DFT results

| formula | space group | system | functional | remark | result |
|---|---|---|---|---|---|
| TiN(100) (clean surface) | - | reaction NMe3 → C3H8N* + H* (by C-H scission, on the surface's metal atoms; NMe3 = trimethylamine), surface cell area 1.16 nm², p = 10 Pa | transition-state theory on r2SCAN+rVV10 | this method missed its lab check on sticking probabilities; assumes that the H is carried off | log10(net TOF / s⁻¹) at 150 °C, without competing reactions -8.7; log10(net TOF / s⁻¹) at 250 °C, without competing reactions -7.0; log10(net TOF / s⁻¹) at 350 °C, without competing reactions -5.9; log10(net TOF / s⁻¹) at 450 °C, without competing reactions -5.0 |
| a-InGaZnO₄ at a low density of 5.53 g/cm³ | - | O atom (neighbours Ga at 1.82 Å (which has 3 O), Zn at 1.91 Å (4 O), Zn at 1.91 Å (4 O); 3.28 Å from the defect) at an O vacancy (charge +1; the missing O was bonded to 1 Ga and 2 Zn; nearest metals Ga at 1.8 Å, Zn at 1.9 Å, Zn at 2.2 Å, Zn at 3.2 Å and Zn at 3.5 Å) | HSE06 on r2SCAN geometries | not checked against measurements; a learned potential made the glass; this form is never the stable one in HSE06 | ¹⁷O isotropic hyperfine coupling constant -75.0 MHz; smallest-magnitude principal value of the ¹⁷O hyperfine tensor -62.0 MHz; principal ¹⁷O hyperfine coupling constant of intermediate magnitude -63.0 MHz; largest-magnitude ¹⁷O A-tensor principal component -100 MHz |
| a-In–Ga–Zn–O with cation ratio In:Ga:Zn = 5:1:3 | - | O atom (bonded to 2 In and 2 Zn; 3.75 Å from the defect) at an O vacancy (charge +2; the missing O was bonded to 2 In and 1 Zn; nearest metals Zn at 2.0 Å, In at 2.4 Å, In at 2.5 Å, In at 3.4 Å and In at 3.5 Å) | HSE06 on r2SCAN geometries | such values missed their lab check; a learned potential made the glass | NQCC C_Q for ¹⁷O -2.25 MHz |
| the gas-phase abstraction PtF6 + H → PtF5 + HF | - | - | ωB97X-D3(BJ) | - | ΔrS(298 K, 1 bar) 60.7 J/(mol K); zero-point energy correction to the reaction enthalpy 15.6 kJ/mol |
| dissociation of adsorbed SiH₃SiH₂ into adsorbed SiH₃ and SiH₂ on the Si-terminated (112) surface of tetragonal WSi₂ | - | - | harmonic transition-state theory on r2SCAN+rVV10//rev-vdW-DF2 | the same calculation in rev-vdW-DF2 missed its lab check on barriers; no saddle, as the path falls straight to the products | base-10 logarithm of the forward reaction rate constant in s⁻¹ at 200 °C 7.5; base-10 logarithm of the forward reaction rate constant in s⁻¹ at 300 °C 8.3; base-10 logarithm of the forward reaction rate constant in s⁻¹ at 400 °C 8.9; 300 °C reverse rate constant per site at unit coverages, log10(k/s⁻¹) 2.7 |
| missing O atom near the interface of amorphous ZrO₂ with amorphous Al₂O₃ | - | at a depth of 1.7 Å in amorphous ZrO₂ from interface 2, with 1 Al and 2 Zr nearest neighbors | r2SCAN | one site in one model; a nearby site is lower; a lower state of another sort isn't counted; includes a wider rearrangement of the stack; the carrier is trapped on other atoms nearby; not converged with the cell's size; a lower structure may be missing; the same calculation in HSE06 missed its lab check | (+2/+1) charge transition level above the a-ZrO₂ VBM 2.61 eV |
| CH₃C(C)C(C)CH₃ on the Ru/Si-terminated CsCl-type RuSi(110) surface | - | - | r2SCAN+rVV10//rev-vdW-DF2 | the same calculation in rev-vdW-DF2 missed its lab check | energy of formation from CH₄(g) and H₂(g) 6.86 eV |
| HfO₂/InP(001) stack (In-terminated substrate) | - | O atom (bonded to 2 Hf at 1.90 to 2.02 Å with an angle of 120°; 4.6 Å into the amorphous HfO2 from the interface) in a stack | HSE06 ΔSCF | atoms' shifts narrowly missed their lab check; one small model of the interface | core-level shift (CLS) of O 1s from its mean binding energy at interior sites of the amorphous HfO₂ -0.92 eV |
| Hf₀.₅Zr₀.₅O₂ (polar orthorhombic Pca2₁) doped with Ba on 3.12% of the cation sublattice and charge-balanced by vacancies on 1.56% of O sites | - | Zr₁₆Hf₁₅BaO₆₃ SQS (one configuration), (111) film, in-plane strain -1% biaxial, single domain, long axis labelled 1, polarization axis labelled 3 with its sense taken from the fluorite parent | r2SCAN | not checked against measurements | effective thin-film piezoelectric coefficient d33,f (substrate-clamped, along the surface normal) -3.47 pm/V |
| gaseous BCl2(OiPr)⁻ | - | doublet, anion of: dichloro(isopropoxy)borane | ωB97X-D3(BJ) | the ion is at best metastable | highest Cl Hirshfeld spin population 0.12; Hirshfeld spin population on the isopropoxide ligand 0.14 |
| adsorbate-free monoclinic HfO₂(1̄11) surface | - | ordered monolayer of the amine C6H7N (R-NH2 → RNH2*, R = phenyl), coverage 4.58 molecules nm⁻², 2 per surface cell | r2SCAN+rVV10 on rev-vdW-DF2 geometries | not checked against measurements; protons moved, so the layer isn't quite the equation's product | reaction energy per molecule relative to the uncoated surface and gas-phase molecules (negative = favorable) -1.38 eV |
| gaseous AsOCl2⁻ | - | singlet, anion of: dichlorooxoarsenic | ωB97X-D3(BJ) | - | Hirshfeld charge q(As) 0.22 e; Hirshfeld charge q(O) -0.50 e; Hirshfeld net atomic charge on each chlorine -0.36 e |
| AlHCl* dissociation to AlH* + Cl* on the RhAl(110) surface exposing both Al and Rh | - | - | RPBE//rev-vdW-DF2 | this method puts whole depositions too far uphill; a bond is so stretched that an adsorbate may be little more than its pieces | energy change of the surface reaction, each species adsorbed on its own 0.93 eV |
| TiSi₂ (titanium disilicide) | Cmcm, orthorhombic | 0.2 at% Si above stoichiometry | PBEsol + transition-state theory with r2SCAN vibrations | the same calculation in r2SCAN missed its lab check on diffusion in compounds; leaves out a mechanism that could be faster; a lower path may exist | Ea of Ti net-transport diffusivity (not tracer) at 300 °C, ∥ c 3.86 eV; log10 of the mass-transport (non-tracer) diffusion coefficient of Ti along the c axis in cm²/s at 100 °C -52.5; log10 of the mass-transport (non-tracer) diffusion coefficient of Ti along the c axis in cm²/s at 300 °C -34.3; log10 of the mass-transport (non-tracer) diffusion coefficient of Ti along the c axis in cm²/s at 400 °C -29.3 |
| α-cristobalite SiO2(101) with 4.9 single silanols per nm² | - | etch step (*O)3SiH + H2O(g) → (*O)3Si(OH) + H2(g) (H2O replacing H), 1.63 nm² cell | HSE06-D3(BJ)//r2SCAN+rVV10 | - | lowest unoccupied energy level of the slab relative to vacuum after the reaction step and removal of any gaseous product -1.44 eV |
| initially bare Si0.5Ge0.5(100), with buckled dimers (p(2×2)), after adsorbing 8.2 Br per nm² | - | removal of one surface atom as GeBr(g), surface unit cell of 1.23 nm² | r2SCAN+rVV10 | not checked against measurements; a rebuilt layer, which a real surface needn't reach; an upper bound; one random arrangement of the alloy | removal energy of the most easily removed site found, with surface species providing any ligands 3.54 eV |